DFT results

fragmentation of adsorbed CH<sub>2</sub>CNCH<sub>2</sub> into CH<sub>2</sub>CN and CH<sub>2</sub> adspecies on Si-terminated NiSi<sub>2</sub>(111); RPBE//rev-vdW-DF2; forward activation barrier from the adsorbed reactant: 0.82 eV
the reaction cyclo[CCCHCHCHCH]* → CCHCHCHCHC* on Si-terminated Mo3Si(110); r²SCAN+rVV10//rev-vdW-DF2 (remark: the same calculation in rev-vdW-DF2 missed its lab check); forward activation barrier from the adsorbed reactant: 1.59 eV
Si<sub>2</sub>H<sub>6</sub>* → 2 SiH<sub>3</sub>* step on Mo(110) bearing an adlayer of 2.9 (CH<sub>3</sub>)<sub>3</sub>CN/nm², simulation cell of 1.75 nm² in the surface plane; rev-vdW-DF2 (remark: this method missed its lab check on clean surfaces' barriers; it may split as it lands; the path may rise further; only an estimate, as no saddle converged); forward activation barrier from the adsorbed reactant: 0.28 eV
the reaction AlH(CH3)2* → Al(CH3)2* + H* on Al-terminated γ-TiAl(110); rev-vdW-DF2 (remark: this method missed its lab check; further bonds break past the saddle); forward activation barrier from the adsorbed reactant: 0.04 eV; apparent activation energy relative to the gas-phase reactant: -1.55 eV
reaction Ti(N(CH3)2)4* → Ti(CH3NCH2)(N(CH3)2)3* + H* on Si-terminated C49-TiSi2(021) (axes a < c < b); RPBE//rev-vdW-DF2 (remark: the reactant is unbound in this method, so this means little); forward activation barrier from the adsorbed reactant: 1.12 eV
fragmentation of adsorbed Ti(C<sub>2</sub>H<sub>5</sub>)F<sub>3</sub> into TiF<sub>3</sub> and C<sub>2</sub>H<sub>5</sub> adspecies on Al-terminated Al<sub>3</sub>Ti(110); RPBE//rev-vdW-DF2; forward activation barrier from the adsorbed reactant: 0.86 eV
dissociation of adsorbed N<sub>2</sub> into 2 N adatoms on Ru(0001) with NH preadsorbed at 9.8 nm⁻², simulation cell of 1.02 nm² in the surface plane; rev-vdW-DF2 (remark: this method missed its lab check on clean surfaces' barriers; the layer rearranges into a higher form than its reference, and a lower one may exist; the barrier may be too high, as the path starts above the reactants' lowest state); forward activation barrier from the adsorbed reactant: 2.48 eV
dissociation of adsorbed CH<sub>3</sub>CH<sub>2</sub>CH<sub>2</sub>CH<sub>3</sub> into adsorbed CH<sub>3</sub>CH<sub>2</sub>CH<sub>2</sub>CH<sub>2</sub> and adsorbed H on the Ru/Si-terminated (110) surface of CsCl-type RuSi; r²SCAN+rVV10//rev-vdW-DF2 (remark: the same calculation in rev-vdW-DF2 missed its lab check); forward activation barrier from the adsorbed reactant: 1.08 eV; apparent activation energy relative to the gas-phase reactant: 0.53 eV
reaction Mo((CH3)3CN)2(N(CH3)2)2(NH2)* → Mo((CH3)3CN)2(N(CH3)2)2(NH)* + H* on Mo/N-terminated β-Mo2N(001); rev-vdW-DF2 (remark: this method missed its lab check); forward activation barrier from the adsorbed reactant: 1.24 eV
NH<sub>2</sub>NH(ads) → NH<sub>2</sub>N(ads) + H(ads) on the Ir(111) surface; optB88-vdW//rev-vdW-DF2 (remark: the same calculation in rev-vdW-DF2 missed its lab check); forward activation barrier from the adsorbed reactant: 1.28 eV
SiHI<sub>3</sub>_ads → SiI<sub>3</sub>_ads + H_ads on silicon-terminated NbSi<sub>2</sub>(10-12); r²SCAN+rVV10//rev-vdW-DF2 (remark: the same calculation in rev-vdW-DF2 missed its lab check; an adsorbate has partly split; the path may rise further; only an estimate, as no saddle converged); forward activation barrier from the adsorbed reactant: 0.37 eV
c-[CCHCHCHCH]* → CHCHCHCHC* on Rh(111); rev-vdW-DF2 (remark: this method missed its lab check); forward activation barrier from the adsorbed reactant: 0.85 eV
the reaction BH2N(C(CH3)(NCH(CH3)2))(CH(CH3)2)* → BHN(C(CH3)(NCH(CH3)2))(CH(CH3)2)* + H* on Cu(111); optB88-vdW//rev-vdW-DF2 (remark: the same calculation in rev-vdW-DF2 missed its lab check); forward activation barrier from the adsorbed reactant: 0.69 eV; apparent activation energy relative to the gas-phase reactant: -0.45 eV
Al–Cl bond-breaking step Al[MeC(NMe)2]Cl<sub>2</sub>* → Al[MeC(NMe)2]Cl* + Cl* on IrAl(110) (mixed Al/Ir termination), Me-amd: N,N'-dimethylacetamidinate; RPBE//rev-vdW-DF2; forward activation barrier from the adsorbed reactant: 0.36 eV; apparent activation energy relative to the gas-phase reactant: 0.15 eV
reaction Rh(acac)(CO)2* → Rh(acac)(CO)* + CO* on Si-terminated MnP-type RhSi(011) (axes b < a < c), acac: acetylacetonate; r²SCAN+rVV10//rev-vdW-DF2 (remark: the same calculation in rev-vdW-DF2 missed its lab check; a lower path, on which other bonds change too, may exist); forward activation barrier from the adsorbed reactant: 1.01 eV; apparent activation energy relative to the gas-phase reactant: -2.28 eV
reaction Ni(CH3C(CH2)CH3)Cl* → NiCl* + CH3C(CH2)CH3* on Al/Ni-terminated NiAl(110); r²SCAN+rVV10//rev-vdW-DF2 (remark: the same calculation in rev-vdW-DF2 missed its lab check; only an estimate, as no saddle converged); forward activation barrier from the adsorbed reactant: 1.35 eV
the reaction Ta(NH2)Cl3* → Ta(NH)Cl3* + H* on N-terminated ε-TaN(10-11); rev-vdW-DF2 (remark: this method missed its lab check; the saddle is mainly another motion than the bond's breaking; further bonds break past the saddle); forward activation barrier from the adsorbed reactant: 0.87 eV
elementary step SiCl<sub>4</sub>* + * → SiCl<sub>3</sub>* + Cl* on tetragonal MoSi<sub>2</sub>(112) with Si termination; rev-vdW-DF2 (remark: this method missed its lab check); forward activation barrier from the adsorbed reactant: 0.82 eV; apparent activation energy relative to the gas-phase reactant: 0.41 eV
dissociation of adsorbed SiHCl<sub>3</sub> into adsorbed SiCl<sub>3</sub> and H on the Co/Si-terminated CoSi(100) surface; rev-vdW-DF2 (remark: this method missed its lab check; a pose with a barely broken bond is lower; it probably has a faster way to split; an earlier saddle may be higher; further bonds break past the saddle); forward activation barrier from the adsorbed reactant: 0.01 eV
the reaction CH3C(CH3)NCH* → CH3C(CH3)NC* + H* on Ni/Si-terminated NiSi(111); RPBE//rev-vdW-DF2; forward activation barrier from the adsorbed reactant: 1.61 eV
SiH<sub>2</sub>F(ads) → SiHF(ads) + H(ads) on the W(110) surface; r²SCAN+rVV10//rev-vdW-DF2 (remark: the same calculation in rev-vdW-DF2 missed its lab check); forward activation barrier from the adsorbed reactant: 0.04 eV
CHCHCH* → C<sub>2</sub>H<sub>2</sub>* + CH* on Al/Rh-terminated RhAl(110); optB88-vdW//rev-vdW-DF2 (remark: the same calculation in rev-vdW-DF2 missed its lab check; the saddle has no imaginary mode on a rigid slab; the barrier may be too low, as DFT didn't follow the whole path); forward activation barrier from the adsorbed reactant: 1.18 eV
the reaction CH3NCH* → CH3NC* + H* on Sc/Si-terminated ScSi(010) (axes c < a < b); r²SCAN+rVV10//rev-vdW-DF2 (remark: the same calculation in rev-vdW-DF2 missed its lab check); forward activation barrier from the adsorbed reactant: 0.87 eV
fragmentation of adsorbed CHCHCHCHCH into CHCHCH and C<sub>2</sub>H<sub>2</sub> adspecies on Si-terminated CoSi<sub>2</sub>(111); optB88-vdW//rev-vdW-DF2 (remark: the same calculation in rev-vdW-DF2 missed its lab check); forward activation barrier from the adsorbed reactant: 0.94 eV